Relaxed structures from a DFT study of these cases:
- an O vacancy with added H near the interface of Al2O3 on Ge(001)
- an O vacancy near the interface of Al2O3 on Ge(001)

They can include metastable forms and reference structures, such as a clean host or a free molecule. Learned potentials proposed many of the starting structures, and made any amorphous part.

A periodic cell (Al52Ge96H5O89, charge +1), relaxed in r2SCAN:
242
Lattice="11.3521 0 0 0 11.3521 0 0.9681 0.4424 29.8057" pbc="T T T"
O 8.528 8.723 0.084
Ge 5.015 10.584 0.421
Ge 2.05 1.96 0.519
Ge 4.386 4.225 0.491
Ge 7.456 1.44 0.652
Ge 10.595 4.905 0.745
Ge 1.078 6.562 0.817
Ge 7.458 7.441 0.865
Ge 9.877 9.707 0.876
Ge 3.362 0.347 1.892
Ge 5.985 2.953 1.918
Ge 0.311 3.062 1.919
Ge 3.091 5.772 1.946
Ge 5.844 8.832 1.983
Ge 8.787 0.102 2.148
Ge 8.865 5.877 2.129
Ge 0.254 8.5 2.075
Ge 1.766 10.162 3.216
Ge 4.482 7.288 3.329
Ge 10.295 1.584 3.369
Ge 7.353 4.432 3.375
Ge 4.65 1.626 3.501
Ge 1.781 4.345 3.457
Ge 7.36 10.051 3.523
Ge 10.21 7.269 3.632
Ge 3.108 8.734 4.748
Ge 0.38 0.187 4.771
Ge 8.833 3.009 4.774
Ge 5.961 5.899 4.776
Ge 6.016 0.176 4.901
Ge 3.192 2.999 4.898
Ge 0.35 5.792 4.868
Ge 8.8 8.709 4.963
Ge 10.254 4.402 6.241
Ge 1.732 7.307 6.223
Ge 4.552 10.102 6.225
Ge 1.759 1.583 6.27
Ge 7.454 1.611 6.264
Ge 4.591 4.482 6.254
Ge 7.377 7.26 6.289
Ge 10.277 10.166 6.253
Ge 8.851 5.84 7.644
Ge 3.177 5.921 7.649
Ge 3.187 0.175 7.658
Ge 8.869 0.217 7.701
Ge 0.337 3.031 7.673
Ge 6.032 3.052 7.651
Ge 0.319 8.713 7.653
Ge 5.97 8.714 7.669
Ge 1.764 10.126 9.044
Ge 4.612 1.614 9.062
Ge 10.291 1.635 9.106
Ge 1.766 4.504 9.078
Ge 7.456 4.451 9.074
Ge 4.584 7.309 9.099
Ge 10.261 7.269 9.072
Ge 7.401 10.132 9.093
Ge 0.404 0.219 10.45
Ge 6 0.219 10.546
Ge 3.219 3.075 10.454
Ge 8.873 3.063 10.503
Ge 0.37 5.928 10.548
Ge 6.044 5.888 10.459
Ge 3.153 8.735 10.481
Ge 8.815 8.663 10.471
Ge 10.307 10.116 11.746
Ge 1.802 1.675 11.869
Ge 7.442 1.686 11.927
Ge 4.656 4.487 11.874
Ge 10.292 4.476 11.93
Ge 4.505 10.145 11.935
Ge 7.386 7.276 11.954
Ge 1.801 7.387 11.996
Ge 8.963 11.543 13.135
Ge 11.714 3.021 13.332
Ge 3.296 5.92 13.292
Ge 5.908 8.702 13.326
Ge 3.143 0.276 13.381
Ge 6.064 3.128 13.379
Ge 8.869 5.855 13.369
Ge 11.683 8.883 13.365
Ge 7.47 10.175 14.462
Ge 1.904 4.438 14.636
Ge 10.602 1.241 14.672
Ge 10.272 7.392 14.698
Ge 4.705 1.61 14.75
Ge 1.215 10.804 14.758
Ge 7.719 4.238 14.925
Ge 4.655 7.23 14.894
Ge 6.616 0.565 15.864
Ge 11.681 5.812 15.858
Ge 2.473 8.136 15.934
Ge 6.522 6.098 16.029
Ge 8.671 8.752 15.992
Ge 3.364 3.108 16.128
Ge 8.628 2.095 16.175
O 7.591 7.447 16.666
H 10.893 4.998 16.9
O 4.644 3.985 16.968
O 1.318 6.932 16.995
Ge 2.039 10.762 17.122
H 6.308 11.314 17.206
O 2.206 2.5 17.322
O 3.112 9.19 17.398
O 9.068 9.732 17.375
H 3.085 0.397 17.621
O 6.03 6.074 17.806
O 6.066 9.285 17.974
O 8.685 2.285 18.062
O 0.709 10.482 18.18
Al 5.244 4.635 18.435
Al 6.595 7.665 18.478
Al 4.46 9.152 18.6
Al 0.964 6.619 18.711
Al 1.625 3.214 18.755
O 5.833 1.219 18.894
O 1.759 5.034 18.872
Al 7.109 2.32 19.004
Al 8.667 9.519 19.047
O 11.259 3.114 19.108
O 10.66 6.146 19.373
O 8.117 7.826 19.385
O 6.535 3.903 19.462
O 4.934 7.751 19.558
O 1.406 8.008 19.629
Al 11.9 9.533 19.625
Al 9.807 2.183 19.659
O 4.298 4.733 19.843
O 4.289 10.446 19.824
O 10.199 9.121 19.889
Al 5.953 11.225 19.945
O 7.693 10.658 19.965
Al 11.044 4.588 20.222
O 2.417 3.012 20.327
O 8.048 1.918 20.424
Al 9.744 7.417 20.354
Al 2.677 4.891 20.472
O 10.212 0.681 20.566
O 9.708 3.693 20.889
O 1.351 10.62 20.855
Al 5.622 4.329 21.084
Al 3.1 10.472 21.156
O 0.993 5.057 21.318
O 3.038 6.466 21.273
Al 4.551 7.464 21.275
O 5.703 6.047 21.545
Al 8.192 11.622 21.469
O 6.243 0.341 21.702
Al 11.526 0.401 21.689
O 11.091 7.421 21.732
Al 8.395 3.019 21.794
O 8.753 6.87 21.783
Al 2.687 2.314 21.922
Al 1.386 6.758 21.879
O 3.461 0.637 22.035
O 4.567 3.24 22.043
O 3.521 8.965 21.999
O 6.209 8.382 22.128
Al 7.067 6.854 22.246
O 7.177 4.145 22.298
O 0.928 1.838 22.352
O 8.717 1.534 22.684
O 8.338 10.243 22.727
Al 5.007 0.614 22.953
Al 10.001 7.067 23.065
O 11.19 10.842 23.181
Al 6.74 9.589 23.277
O 2.572 3.201 23.506
O 1.598 6.841 23.573
O 5.171 10.36 23.731
Al 4.298 3.403 23.807
Al 3.837 9.055 23.756
O 7.383 6.376 23.93
Al 9.693 10.189 23.974
Al 0.873 2.657 24.065
Al 7.062 4.544 24.094
O 10.354 5.745 24.21
O 9.911 8.408 24.197
O 4.878 1.774 24.278
Al 8.843 1.773 24.418
O 10.264 2.863 24.404
O 4.442 7.591 24.385
O 7.355 2.766 24.548
O 5.268 4.749 24.509
O 2.593 10.019 24.622
Al 1.014 10.873 24.567
Al 12.113 5.918 24.69
O 7.092 8.97 24.94
O 9.002 11.463 25.027
O 1.288 1.197 25.058
O 0.863 4.225 25.149
Al 9.919 4.379 25.373
Al 4.867 6.318 25.448
Al 7.661 7.311 25.43
O 11.222 9.998 25.6
O 8.135 4.71 25.669
Al 5.193 1.402 26.036
Al 10.706 8.213 25.964
O 11.988 6.928 26.139
O 6.582 11.641 26.198
Al 7.306 3.224 26.325
O 3.718 0.553 26.437
Al 6.424 9.885 26.369
Al 3.213 10.123 26.372
O 6.321 6.787 26.489
O 9.053 7.557 26.459
O 8.568 2.088 26.732
O 2.752 3.086 26.654
O 3.722 5.857 26.707
Al 2.123 1.422 26.766
O 5.684 2.901 26.809
Al 8.392 11.593 26.763
Al 0.893 3.823 26.94
O 10.435 4.028 27.017
O 2.714 8.485 26.952
O 4.843 9.553 26.953
O 1.689 10.956 27.227
Al 2.104 6.814 27.271
O 7.923 9.891 27.378
O 11.925 2.147 27.469
Al 11.265 10.529 27.456
Al 3.413 4.344 27.635
O 9.975 11.703 27.597
Al 10.137 2.243 27.727
O 10.717 8.86 27.676
O 1.733 5.068 27.87
Al 8.999 8.599 28.002
Al 6.394 6.775 28.304
Al 3.86 8.578 28.426
O 6.232 5.138 28.87
O 7.996 7.407 28.94
H 5.519 10.527 28.886
O 2.601 1.352 28.982
O 2.545 7.296 28.965
O 5.242 7.766 29.049
Al 2.134 11.028 29.002
H 10.966 5.076 29.184
O 9.511 2.625 29.334
O 11.771 10.77 29.299
O 3.937 3.773 29.362
O 3.292 9.896 29.44
O 7.306 0.754 29.628

A periodic cell (Al52Ge96H5O89, net moment 1 μB), relaxed in r2SCAN:
242
Lattice="11.3521 0 0 0 11.3521 0 0.9681 0.4424 29.8057" pbc="T T T"
O 8.53 8.744 0.079
Ge 4.996 10.617 0.386
Ge 2.038 1.957 0.52
Ge 4.384 4.233 0.499
Ge 7.472 1.442 0.668
Ge 10.561 4.922 0.693
Ge 1.054 6.563 0.8
Ge 7.448 7.467 0.85
Ge 9.873 9.723 0.878
Ge 3.343 0.351 1.886
Ge 5.97 2.957 1.908
Ge 0.257 3.07 1.868
Ge 3.054 5.767 1.94
Ge 5.799 8.844 1.935
Ge 8.836 5.886 2.099
Ge 0.229 8.496 2.069
Ge 8.752 0.089 2.169
Ge 1.729 10.172 3.192
Ge 10.244 1.611 3.345
Ge 7.309 4.458 3.349
Ge 4.433 7.31 3.293
Ge 1.712 4.345 3.431
Ge 4.611 1.643 3.486
Ge 7.292 10.049 3.51
Ge 10.161 7.276 3.612
Ge 0.331 0.207 4.725
Ge 5.9 5.921 4.737
Ge 3.057 8.743 4.726
Ge 8.769 3.033 4.751
Ge 5.953 0.186 4.886
Ge 3.121 3.001 4.867
Ge 0.285 5.797 4.85
Ge 8.737 8.711 4.938
Ge 1.683 1.587 6.243
Ge 7.376 1.64 6.236
Ge 10.169 4.426 6.224
Ge 4.509 4.504 6.196
Ge 1.666 7.316 6.194
Ge 4.473 10.126 6.208
Ge 10.216 10.198 6.191
Ge 7.298 7.278 6.26
Ge 3.091 0.187 7.65
Ge 8.805 0.242 7.641
Ge 11.59 3.027 7.63
Ge 5.921 3.08 7.607
Ge 3.09 5.906 7.616
Ge 8.756 5.87 7.626
Ge 5.888 8.734 7.635
Ge 0.249 8.755 7.596
Ge 4.493 1.657 9.034
Ge 1.658 4.475 9.031
Ge 7.324 4.484 9.031
Ge 4.475 7.328 9.039
Ge 10.175 7.342 9.002
Ge 1.657 10.149 9.046
Ge 7.338 10.172 9.021
Ge 10.179 1.661 9.079
Ge 5.937 0.27 10.44
Ge 11.628 0.254 10.45
Ge 8.72 3.089 10.449
Ge 5.914 5.933 10.422
Ge 11.607 5.948 10.419
Ge 3.047 8.717 10.45
Ge 8.747 8.743 10.431
Ge 3.053 3.05 10.482
Ge 4.484 4.545 11.816
Ge 10.157 4.544 11.787
Ge 4.51 10.135 11.778
Ge 10.175 10.206 11.793
Ge 7.316 1.705 11.896
Ge 1.659 7.322 11.916
Ge 7.325 7.319 11.861
Ge 1.63 1.632 11.967
Ge 8.834 0.311 13.216
Ge 5.881 8.756 13.244
Ge 11.532 8.786 13.239
Ge 5.86 3.187 13.277
Ge 11.466 3.154 13.268
Ge 3.139 5.94 13.334
Ge 8.743 5.897 13.276
Ge 3.148 11.477 13.283
Ge 7.29 10.312 14.505
Ge 4.462 1.692 14.626
Ge 1.648 4.508 14.668
Ge 10.065 7.455 14.658
Ge 1.519 10.194 14.726
Ge 9.995 1.837 14.772
Ge 7.383 4.482 14.797
Ge 4.399 7.521 14.788
Ge 6.286 0.692 15.841
Ge 0.582 0.83 15.814
Ge 2.463 2.47 15.825
Ge 11.51 5.998 15.912
Ge 6.241 6.35 15.987
Ge 8.527 8.886 15.997
Ge 7.917 2.547 16.384
O 7.362 7.634 16.675
H 10.716 5.163 16.932
Ge 1.816 8.922 16.858
O 1.003 7.19 17.117
H 5.729 11.528 17.142
H 11.727 0.589 17.306
O 3.418 8.533 17.423
O 9.068 9.741 17.412
O 2.74 2.564 17.547
O 6.433 3.222 17.516
O 6.034 6.026 17.793
O 8.731 2.264 18.06
O 1.056 9.823 18.122
O 6.098 9.381 18.276
Al 5.8 4.471 18.59
Al 6.658 7.635 18.564
Al 4.415 8.927 18.742
Al 1.79 3.22 18.789
O 1.973 5.051 18.779
Al 1.01 6.529 18.794
Al 7.11 2.261 19.02
O 11.398 3.124 19.039
O 5.925 1.039 19.095
Al 8.83 9.45 19.107
O 10.701 6.058 19.384
O 8.234 7.748 19.354
Al 6.091 10.766 19.481
Al 9.906 2.118 19.561
O 5.125 7.625 19.679
O 4.557 4.613 19.78
Al 0.705 9.354 19.753
O 4.299 10.301 19.838
O 6.876 3.849 19.911
O 1.505 7.768 19.935
O 10.335 9.006 19.91
O 7.781 10.49 20.059
Al 11.11 4.507 20.224
O 10.518 0.67 20.361
O 8.148 1.708 20.384
O 2.552 3.032 20.368
Al 2.905 4.874 20.4
Al 9.806 7.315 20.4
O 9.761 3.6 20.806
O 1.458 10.541 20.879
O 1.117 5.051 21.189
Al 3.208 10.447 21.208
Al 5.744 4.302 21.254
O 3.221 6.359 21.325
Al 4.671 7.42 21.412
Al 8.127 11.549 21.54
Al 8.38 2.968 21.643
Al 11.627 0.388 21.657
O 5.797 6.006 21.71
Al 1.484 6.756 21.753
O 8.774 6.846 21.823
O 11.109 7.311 21.752
Al 2.791 2.322 21.962
O 3.552 0.616 22.087
O 4.622 3.238 22.129
O 3.575 8.915 22.051
O 6.242 8.391 22.2
O 6.415 11.414 22.177
O 1.026 1.815 22.368
O 7.289 4.064 22.447
Al 7.126 6.887 22.371
O 8.817 1.525 22.617
O 8.503 10.156 22.725
Al 5.012 0.524 23.129
Al 10.043 7.02 23.097
Al 6.749 9.766 23.208
O 11.26 10.841 23.175
O 1.634 6.794 23.487
O 2.625 3.187 23.561
Al 3.834 8.973 23.818
Al 4.345 3.392 23.884
O 5.096 10.279 23.937
O 7.462 6.355 24.02
Al 9.77 10.164 23.994
Al 0.933 2.626 24.085
Al 7.162 4.49 24.185
O 10.401 5.699 24.236
O 10.002 8.37 24.223
Al 8.904 1.745 24.329
O 4.89 1.765 24.369
O 10.33 2.814 24.449
O 4.45 7.493 24.395
O 5.357 4.704 24.585
Al 0.826 5.896 24.648
Al 1.049 10.857 24.572
O 7.424 2.672 24.653
O 2.584 9.958 24.664
O 7.145 9.028 24.908
O 9.045 11.478 25.036
O 1.341 1.17 25.089
O 0.907 4.209 25.17
Al 9.984 4.337 25.407
Al 7.696 7.392 25.438
Al 4.944 6.274 25.478
O 11.24 9.995 25.607
O 8.202 4.638 25.735
Al 10.763 8.184 25.966
Al 5.22 1.408 26.111
O 12.067 6.912 26.111
O 6.613 11.658 26.236
Al 6.45 9.904 26.338
Al 7.353 3.168 26.404
Al 3.264 10.102 26.383
O 3.755 0.526 26.489
O 6.373 6.822 26.511
O 9.097 7.561 26.469
O 2.799 3.052 26.663
O 3.797 5.828 26.743
Al 2.16 1.391 26.79
Al 8.432 11.605 26.782
O 5.701 2.913 26.881
O 8.553 2.07 26.979
Al 0.946 3.797 26.955
O 2.788 8.453 26.958
O 4.896 9.547 27.002
O 10.492 3.996 27.06
Al 2.166 6.783 27.264
O 1.728 10.915 27.251
O 7.955 9.891 27.373
O 11.98 2.125 27.511
Al 11.306 10.505 27.456
Al 3.48 4.306 27.635
O 10.031 11.678 27.609
O 10.773 8.833 27.69
Al 10.189 2.219 27.795
O 1.794 5.041 27.88
Al 9.037 8.606 27.99
Al 6.42 6.784 28.315
Al 3.904 8.568 28.444
H 5.504 10.6 28.834
O 6.249 5.149 28.894
O 8.023 7.415 28.934
O 2.647 1.321 28.992
O 2.56 7.292 28.966
Al 2.166 10.999 29.019
H 10.94 5.12 29.122
O 5.269 7.751 29.102
O 11.8 10.769 29.322
O 3.957 3.753 29.379
O 9.653 2.587 29.452
O 3.32 9.869 29.478
O 7.31 0.778 29.634

A periodic cell (Al52Ge96H5O89, net moment 1 μB), relaxed in r2SCAN:
242
Lattice="11.3521 0 0 0 11.3521 0 0.9681 0.4424 29.8057" pbc="T T T"
O 8.498 8.773 0.085
Ge 5.019 10.596 0.408
Ge 2.05 1.966 0.498
Ge 4.391 4.241 0.472
Ge 7.465 1.435 0.697
Ge 10.575 4.905 0.718
Ge 1.06 6.557 0.816
Ge 7.447 7.463 0.856
Ge 9.86 9.728 0.891
Ge 3.344 0.337 1.867
Ge 0.274 3.045 1.875
Ge 5.962 2.953 1.909
Ge 3.067 5.753 1.943
Ge 5.812 8.826 1.969
Ge 8.84 5.872 2.099
Ge 0.227 8.49 2.071
Ge 8.752 0.081 2.197
Ge 1.745 10.151 3.193
Ge 4.451 7.279 3.313
Ge 10.271 1.583 3.361
Ge 1.736 4.315 3.433
Ge 7.325 4.433 3.352
Ge 4.617 1.616 3.482
Ge 7.313 10.019 3.538
Ge 10.175 7.25 3.617
Ge 0.353 0.167 4.738
Ge 3.067 8.711 4.729
Ge 8.788 2.999 4.752
Ge 5.92 5.881 4.751
Ge 5.965 0.158 4.894
Ge 3.14 2.966 4.876
Ge 0.306 5.766 4.851
Ge 8.757 8.671 4.959
Ge 7.405 1.6 6.243
Ge 10.199 4.381 6.227
Ge 4.538 4.456 6.211
Ge 1.69 7.278 6.202
Ge 4.496 10.081 6.215
Ge 10.247 10.147 6.208
Ge 1.715 1.542 6.257
Ge 7.326 7.225 6.278
Ge 8.832 0.188 7.644
Ge 0.27 2.977 7.638
Ge 5.953 3.028 7.619
Ge 8.786 5.806 7.64
Ge 3.115 5.862 7.616
Ge 0.27 8.69 7.613
Ge 5.913 8.682 7.643
Ge 3.124 0.134 7.665
Ge 1.7 4.425 9.033
Ge 10.206 7.261 9.026
Ge 7.377 10.106 9.025
Ge 4.544 1.593 9.051
Ge 10.221 1.594 9.084
Ge 7.36 4.418 9.057
Ge 4.513 7.262 9.052
Ge 1.691 10.08 9.05
Ge 5.952 5.866 10.444
Ge 11.641 5.858 10.44
Ge 8.755 8.645 10.436
Ge 5.991 0.192 10.455
Ge 11.666 0.177 10.454
Ge 3.101 2.994 10.471
Ge 8.76 3.002 10.462
Ge 3.084 8.649 10.456
Ge 4.541 4.456 11.843
Ge 10.179 4.455 11.816
Ge 4.535 10.082 11.787
Ge 10.208 10.095 11.767
Ge 1.698 1.573 11.936
Ge 7.376 1.614 11.929
Ge 1.693 7.249 11.917
Ge 7.331 7.255 11.918
Ge 11.529 3.034 13.248
Ge 11.587 8.726 13.229
Ge 8.864 11.49 13.222
Ge 5.927 3.086 13.311
Ge 3.152 5.826 13.318
Ge 8.763 5.801 13.299
Ge 5.868 8.698 13.287
Ge 3.2 11.45 13.271
Ge 1.688 4.371 14.649
Ge 10.143 7.342 14.634
Ge 7.314 10.193 14.58
Ge 4.574 1.585 14.691
Ge 10.211 1.556 14.741
Ge 1.693 10.056 14.678
Ge 7.497 4.295 14.846
Ge 4.473 7.296 14.825
Ge 0.796 0.625 15.87
Ge 6.439 0.646 15.917
Ge 2.58 2.4 15.853
Ge 11.563 5.857 15.89
Ge 6.318 6.115 15.963
Ge 8.567 8.697 15.988
Ge 8.323 2.307 16.15
Ge 2.57 8.303 16.197
O 7.449 7.391 16.637
H 10.765 5.051 16.938
O 1.118 7.043 17.02
H 6.073 0.268 17.338
O 9.112 9.528 17.431
O 6.258 3.24 17.512
O 11.834 0.39 17.648
O 2.759 2.65 17.576
O 3.032 9.161 17.649
O 5.86 5.987 17.755
O 6.013 9.261 17.943
O 8.742 2.269 17.961
H 1.037 11.018 17.964
Al 6.427 7.61 18.402
Al 5.685 4.439 18.581
Al 0.957 6.593 18.728
Al 4.429 9.188 18.657
Al 7.025 2.286 18.827
Al 1.73 3.181 18.8
O 1.799 5.033 18.888
O 11.361 3.041 19.125
Al 8.617 9.411 19.075
O 5.789 1.15 19.178
O 7.965 7.688 19.31
O 10.643 6.069 19.419
Al 9.823 2.12 19.533
O 4.944 7.748 19.584
O 4.486 4.645 19.802
O 1.445 7.865 19.76
O 6.831 3.844 19.959
O 10.1 8.858 20.012
O 4.317 10.388 19.962
Al 9.441 7.176 20.116
O 7.707 10.526 20.05
Al 5.983 11.14 20.137
O 8.11 1.738 20.205
Al 11.086 4.495 20.246
O 2.474 3.061 20.398
Al 2.839 4.879 20.391
O 10.234 0.619 20.607
O 9.643 3.664 20.727
Al 11.753 8.875 20.663
O 1.29 10.442 20.982
Al 3.088 10.428 21.218
Al 5.654 4.381 21.255
O 0.987 5.064 21.346
O 3.186 6.365 21.311
Al 4.631 7.488 21.31
Al 8.134 3.101 21.412
Al 8.437 11.642 21.371
O 5.798 6.117 21.596
Al 11.56 0.402 21.725
O 8.905 6.87 21.783
O 6.249 11.461 21.923
Al 2.709 2.362 21.99
Al 1.6 6.583 22.05
O 11.501 7.708 22.032
O 3.427 0.632 22.078
O 4.527 3.311 22.136
O 6.305 8.462 22.116
O 3.517 8.914 22.067
Al 7.159 6.934 22.302
O 0.945 1.85 22.362
O 7.188 4.178 22.426
O 8.575 1.701 22.514
O 8.48 10.325 22.708
Al 4.94 0.592 23.055
Al 10.13 7.158 23.075
Al 6.759 9.824 23.145
O 11.205 10.875 23.226
O 2.545 3.21 23.59
O 1.913 6.532 23.717
Al 3.856 9.048 23.822
Al 4.273 3.454 23.897
O 5.117 10.362 23.851
O 7.462 6.428 23.96
Al 0.847 2.653 24.106
Al 9.7 10.256 24.057
Al 8.791 1.848 24.219
Al 7.115 4.566 24.165
O 10.437 5.797 24.191
O 9.918 8.454 24.221
O 4.843 1.809 24.32
O 10.252 2.862 24.388
O 4.517 7.599 24.394
O 5.303 4.78 24.556
Al 1.013 10.892 24.62
O 7.343 2.758 24.657
O 2.566 10.002 24.654
Al 12.155 5.886 24.774
O 7.144 9.111 24.862
O 8.976 11.613 25.008
O 1.273 1.209 25.108
O 12.135 4.197 25.225
Al 9.966 4.369 25.388
Al 7.669 7.457 25.395
Al 4.904 6.34 25.471
O 11.164 10.046 25.618
O 8.185 4.709 25.697
Al 10.699 8.24 25.998
Al 5.167 1.463 26.077
O 11.999 6.97 26.161
O 6.56 11.722 26.211
Al 6.426 9.964 26.309
Al 7.295 3.254 26.406
Al 3.23 10.143 26.393
O 3.708 0.572 26.461
O 6.358 6.863 26.476
O 9.044 7.628 26.463
O 2.741 3.093 26.654
O 3.76 5.874 26.728
Al 2.118 1.433 26.824
O 5.618 2.993 26.83
Al 8.368 11.703 26.775
O 4.869 9.584 26.945
O 8.454 2.151 27.047
Al 0.888 3.818 27.009
O 2.753 8.49 26.954
O 10.424 4.021 27.067
O 1.679 10.948 27.239
Al 2.137 6.825 27.287
O 7.921 9.962 27.345
Al 11.25 10.568 27.482
O 11.929 2.156 27.551
Al 3.466 4.335 27.612
O 9.976 11.745 27.581
O 10.718 8.895 27.703
Al 10.123 2.27 27.82
O 1.767 5.082 27.868
Al 8.981 8.673 28.003
Al 6.41 6.81 28.289
Al 3.876 8.593 28.436
O 2.632 1.347 28.95
O 6.245 5.168 28.856
O 7.998 7.452 28.925
H 5.542 10.549 28.863
O 2.544 7.324 28.974
Al 2.129 11.031 29.016
H 10.954 5.11 29.147
O 5.25 7.776 29.056
O 3.952 3.775 29.346
O 11.762 10.814 29.323
O 3.299 9.91 29.441
O 9.647 2.598 29.492
O 7.325 0.761 29.641
